Calculated properties

transition-state theory on r2SCAN+rVV10 run on OH-terminated amorphous SiO2 (4.1 OH nm⁻²), MoCl5 adsorbed on a full inhibitor layer of butyl(dimethylamino)dimethylsilane (bound by SiMe2(nBu)(NMe2) + H* → SiC6H15* + C2H7N; 2.1 per nm²), 1.45 nm² slab cell, gas phase at 10 Pa (remark: not checked against measurements; one patch of a glass that a learned potential made; the slab has a lower form; with estimated vibrations) finished: log₁₀ of the equilibrium fractional surface coverage of the undissociated molecule at 400 °C, reactions excluded = -8.5
transition-state theory on r2SCAN+rVV10 run on OH-terminated amorphous HfO2 (6.7 OH nm⁻²), tetrakis(dimethylamido)hafnium adsorbed, 1.19 nm² slab cell, gas phase at 10 Pa (remark: not checked against measurements; includes a rearrangement of the surface; one patch of a glass that a learned potential made) finished: log₁₀ of the equilibrium fractional surface coverage of the undissociated molecule at 250 °C, reactions excluded = -0.5
transition-state theory on HSE06-D3(BJ)//r2SCAN+rVV10 run on hydroxylated monoclinic ZrO2(-111), with 4.5 bridging OH per nm², tetrakis(dimethylamido)zirconium adsorbed on a full inhibitor layer of acetic acid (bound by AcOH + OH* → C2H3O2* + H2O; 4.5 per nm²), less one molecule per cell,, 1.33 nm² cell, gas at 10 Pa (remark: not checked against measurements; with estimated vibrations) finished: log₁₀ of the equilibrium fractional surface coverage of the undissociated molecule at 250 °C, reactions excluded = -7.7
transition-state theory on rev-vdW-DF2//r2SCAN+rVV10 run on amorphous Al2O3 with 7.2 OH per nm², bis(ethylbenzene)molybdenum adsorbed on a full inhibitor layer of (dimethylamino)trimethylsilane (bound by SiMe3(NMe2) + H* → SiC3H9* + C2H7N; 2.7 per nm²), less one molecule per cell,, 1.11 nm² cell, gas at 10 Pa (remark: not checked against measurements; crowded by its periodic images; one patch of a glass that a learned potential made; the slab has a lower form; with estimated vibrations) finished: log₁₀ of the equilibrium fractional surface coverage of the undissociated molecule at 250 °C, reactions excluded = -7.4
transition-state theory on r2SCAN+rVV10 run on bare W(110), bis(ethylcyclopentadienyl)ruthenium adsorbed on a full inhibitor layer of 3-hexyne (bound by hexyne → C6H9* + ½ H2; 3.4 per nm²), less one molecule per cell,, 1.48 nm² cell, gas at 10 Pa (remark: not checked against measurements; with estimated vibrations) finished: log₁₀ of the equilibrium fractional surface coverage of the undissociated molecule at 250 °C, reactions excluded = -6.6
transition-state theory on optB88-vdW//r2SCAN+rVV10 run on amorphous Si3N4 with 4.3 NH2 and 4.3 NH per nm², HfCl4 adsorbed on a full inhibitor layer of benzoic acid (bound by PhCOOH + NH2* → C7H5O2* + NH3; 4.3 per nm²), less one molecule per cell,, 1.16 nm² cell, gas at 10 Pa (remark: not checked against measurements; one patch of a glass that a learned potential made; the slab has a lower form; with estimated vibrations) finished: log₁₀ of the equilibrium fractional surface coverage of the undissociated molecule at 250 °C, reactions excluded = -6.1
transition-state theory on optB88-vdW//r2SCAN+rVV10 run on bare TiN(100), bis(cyclopentadienyl)ruthenium adsorbed on a full inhibitor layer of butanethiol (bound by BuSH → C4H9S* + ½ H2; 5.6 per nm²), 1.78 nm² cell, gas at 10 Pa (remark: not checked against measurements; the reference layer relaxed to a lower form; with estimated vibrations) finished: log₁₀ of the equilibrium fractional surface coverage of the undissociated molecule at 250 °C, reactions excluded = -7.6
transition-state theory on optB88-vdW//r2SCAN+rVV10 run on Cu native-oxide surrogate, Cu2O(100) with 5.6 bridging OH per square nanometer, tricarbonyl(trimethylenemethane)ruthenium adsorbed on a full inhibitor layer of acetic acid (bound by AcOH + OH* → C2H3O2* + H2O; 5.6 per nm²), 1.43 nm² slab cell, gas phase at 10 Pa (remark: not checked against measurements; with estimated vibrations) finished: log₁₀ of the equilibrium fractional surface coverage of the undissociated molecule at 250 °C, reactions excluded = -9.0
transition-state theory on optB88-vdW//r2SCAN+rVV10 run on bare molybdenum(110), HfCl4 adsorbed on a full inhibitor layer of pyridine (bound by pyridine → C5H4N* + ½ H2; 4.6 per nm²), 1.54 nm² slab cell, gas phase at 10 Pa (remark: not checked against measurements; with estimated vibrations) finished: log₁₀ of the equilibrium fractional surface coverage of the undissociated molecule at 250 °C, reactions excluded = -9.4
transition-state theory on r2SCAN+rVV10 run on bare copper(111), tricarbonyl(trimethylenemethane)ruthenium adsorbed on a full inhibitor layer of butylamine (bound by BuNH2 → C4H10N* + ½ H2; 6.1 per nm²), less one molecule per cell,, 1.48 nm² slab cell, gas phase at 10 Pa (remark: not checked against measurements; with estimated vibrations) finished: log₁₀ of the equilibrium fractional surface coverage of the undissociated molecule at 250 °C, reactions excluded = -9.4
transition-state theory on r2SCAN+rVV10 run on bare ruthenium(0001), tetrakis(dimethylamido)hafnium adsorbed on a full inhibitor layer of trimethoxy(propyl)silane (bound by Si(nPr)(OMe)3 → SiC6H15O3* + ½ H2; 1.9 per nm²), less one molecule per cell,, 1.57 nm² slab cell, gas phase at 10 Pa (remark: not checked against measurements; with estimated vibrations) finished: log₁₀ of the equilibrium fractional surface coverage of the undissociated molecule at 250 °C, reactions excluded = 0.0